Calculated properties

Q: What does TPSS give for Nb3V2Ru3 (space group Amm2) (remark: doubtful: it includes the strain energy of another functional's geometry)?
A: The formation energy is -0.21 eV/atom.

Task: estimate the GGA-PBEsol result for tetragonal InSrBa2 (space group I-4).
Answer: unit-cell edge length a 14.07 Å, c-axis length 7.352 Å, ρ_calc 4.356 g/cm3, nearest-neighbor distance averaged over all atoms 3.515 Å and minimum atomic pair distance r_min 3.496 Å

Q: What does vdW-DF2 give for tetragonal ZnRuSrP (space group P4/nmm)?
A: The average DOS within approximately ±0.2 eV of the Fermi level is 0.451 states/eV per atom.

Q: What does TASK give for vanadium on the cadmium site in tetragonal HgCdMgTe3 (space group P-4m2) (substitution level 1/4)?
A: The calculated widest gap in the density of states around EF is 0.313 eV and the calculated highest occupied to lowest unoccupied eigenvalue gap is 0.313 eV.

Q: What does PET-OMat-S (machine-learned potential) give for cubic NpSb (space group Fm-3m)?
A: The Voigt–Reuss–Hill shear modulus is 24.55 GPa, the modulus of elasticity (Hill average) is 64.18 GPa, the C11 is 156.2 GPa, the C12 is 5.23 GPa, the C44 is 8.81 GPa and the Hill-averaged Poisson ratio is 0.307.

Task: estimate the LDA result for rhombohedral In3YTe4 (space group R-3m).
Answer: average DOS within approximately ±0.4 eV of the Fermi level 0.321 states/eV per atom

Q: What does HSE give for a neutral Pt vacancy (site 1 of 4) in CoPt4Ni3Si8 (space group Pm) (32-atom cell)?
A: The average DOS within approximately ±0.4 eV of the Fermi level is 0.191 states/eV per atom.

Task: estimate the r²SCAN result for V(Mg)^{0} (site 2 of 2) in rhombohedral CdMg2TeO6 (space group R3) (40-atom supercell, referenced to the pure elements).
Answer: formation enthalpy 9.59 eV

Q: What does MS-B86bl give for a neutral S vacancy (site 3 of 3) in NbW2S3Se3 (space group P3m1) (36-atom cell, from the pure elements) (remark: doubtful: it includes the strain energy of another functional's geometry)?
A: The formation enthalpy is 3.26 eV.

Task: estimate the HSE result for a (001)-oriented surface of monoclinic Au2La3Si4 (space group C2/m) (slab thickness = 8.3 Å).
Answer: average DOS within approximately ±0.2 eV of the Fermi level 0.409 states/eV per atom

Q: What does HSE give for a neutral Cu vacancy (5-fold site) in Ca2Cu3NiAs4 (space group P-4m2) (30-atom cell)?
A: The average DOS within approximately ±0.4 eV of the Fermi level is 0.311 states/eV per atom.

Task: estimate the r2SCAN+rVV10 result for the (101) surface of MnNi2 (space group I41/amd) (10.4 Å film).
Answer: E_surf 2.66 J/m²

Task: estimate the HSE result for a (100)-oriented surface of tetragonal InAu3Sb2 (space group I4/mmm) (slab thickness = 7.9 Å).
Answer: work function 4.66 eV

Q: What does r2SCAN+D3(BJ)-ATM+SOC give for B substituting for Al (site 3 of 5) in InGa2Al5P8 (space group Pm) (1 in 10)?
A: The calculated widest gap in the density of states around EF is 1.539 eV and the calculated highest occupied to lowest unoccupied eigenvalue gap is 1.539 eV.

Task: estimate the optB86b-vdW+U result for CoC4N2H8O4 (space group C2/m).
Answer: max. atomic spin moment ms 2.739 μB

Task: estimate the HSE result for tetragonal CuNiMg4 (space group P4/mcc).
Answer: calculated band gap 0.00 eV

Task: estimate the HSE result for the (010) surface of Sr2MgSb2 (space group Cmc21) (8.8 Å film).
Answer: calculated band gap 1.36 eV

Q: What does HSE give for a neutral Cd-on-Zn antisite (site 3 of 3) in Cd3HgZn3S7 (space group R3m) (42-atom cell, from the pure elements) (remark: doubtful: it includes the strain energy of another functional's geometry)?
A: The formation enthalpy is 0.29 eV.

Q: What does r²SCAN give for I(Te) (site 1 of 6) in monoclinic Sn3Ge5Se2Te6 (space group Cm) (substitution level 1/18)?
A: The substitution energy E_sub is 0.48 eV.

Q: What does SOGGA give for V(Y)^{0} (site 2 of 3) in orthorhombic Y4As3Te (space group Pmmm) (32-atom supercell, referenced to the pure elements) (remark: doubtful: it includes the strain energy of another functional's geometry)?
A: The formation enthalpy is 4.11 eV.

Task: estimate the HSE result for Zr(Te)^{0} (next to 2 Ti and 1 Zr) in a sheet of TiZr2Te6 (27-atom supercell).
Answer: average DOS within approximately ±0.4 eV of the Fermi level 0.358 states/eV per atom

Task: estimate the r²SCAN result for Co substituting for Pt in La2PtPd5 (space group Pbam) (1 in 4) (remark: doubtful: it includes the strain energy of another functional's geometry).
Answer: substitution energy E_sub 2.05 eV

Task: estimate the LDA result for V(C)^{0} (site 2 of 3) in monoclinic Ta2Hf3C5 (space group C2/m) (30-atom supercell).
Answer: average DOS within approximately ±0.4 eV of the Fermi level 0.245 states/eV per atom

Task: estimate the HSE result for I(Te) in orthorhombic Sc4As3Te (space group Cmmm) (substitution level 1/4).
Answer: substitution energy E_sub 1.19 eV

Task: estimate the GGA-PBEsol result for the (110) surface of NbV5W4 (space group P4/mmm) (4.3 Å film).
Answer: work function 4.72 eV

Q: What does HSE give for a (100)-oriented surface of orthorhombic TiZrSi4 (space group Pmma) (slab thickness = 5.4 Å)?
A: The work function is 4.36 eV.

Q: What does GGA-PBEsol give for a (010)-oriented surface of orthorhombic VAgCs2S4 (space group Fddd) (slab thickness = 13.9 Å)?
A: The calculated minimum vertical band gap is 1.059 eV.

Q: What does r²SCAN give for the (001) surface of Mg2YGa4 (space group C2/c) (8.7 Å film)?
A: The average DOS within approximately ±0.2 eV of the Fermi level is 0.488 states/eV per atom.

Q: What does r2SCAN+D3(BJ) give for V(Al)^{0} in rhombohedral AlCuF6 (space group R-3) (32-atom supercell)?
A: The total spin moment per cell is 5 μB and the max. atomic spin moment ms is 1.207 μB.

Q: What does GW (G0W0 from r2SCAN) give for Se substituting for Br in Ag2HgBr4 (space group I-42m) (1 in 20)?
A: The calculated highest occupied to lowest unoccupied eigenvalue gap is 1.378 eV.

Task: estimate the GGA-PBEsol result for Zr4InN (space group P2/m) (remark: doubtful: the average over energy may be far from the value at the Fermi level itself, and can even change the other way).
Answer: average DOS within approximately ±0.4 eV of the Fermi level 0.749 states/eV per atom

Q: What does HSE give for monoclinic ZrCaAs2O8 (space group C2/m)?
A: The formation energy is -2.28 eV/atom.